* Na2Li2Mn2P2S (I4mm): derived from the RPA on the spins' coupling (on r2SCAN+U's orbitals) lead of the best antiparallel order over parallel spins by the RPA 471 meV per magnetic atom
* LuCr2Mo5O12 (R3): derived from the RPA on the spins' coupling (on r2SCAN+U's orbitals) lead of the best antiparallel order over parallel spins by the RPA 283 meV per magnetic atom
* Cr2Ru2O11 (R-3c): derived from the RPA on the spins' coupling (on r2SCAN+U's orbitals) lead of the best antiparallel order over parallel spins by the RPA 381 meV per magnetic atom
* tetragonal SrCa3Cr4O8 (P4/mmm): derived from the RPA on the spins' coupling (on r2SCAN+U's orbitals) lead of the best antiparallel order over parallel spins by the RPA 335 meV per magnetic atom